Computed values

Compound; Space group; System; Functional; Result
Pd2AuAgSn4; P-3m1; -; r2SCAN meta-GGA; bulk modulus K 94 GPa
W3Ti2Si2C7; R3m; -; DFT (PBEsol); calculated energy gap 0.0 eV
C26H26S2; P-1; at 2 GPa; optB88-vdW; me* 2.72 m0
SrFeCr2O8; P-3m1; +1% uniaxial strain along [11-20]; PET-OMat-S (machine-learned potential); cell volume per atom 15 Å³/atom